DFT results

Formula & Space group & Theory & V/N [Å³/atom] \\
\hline
TaW5Au2 & P-4m2 & r²SCAN & 16.3 \\
CsRbH2Br2Cl2 & C2 & SCAN+rVV10 & 29.8 \\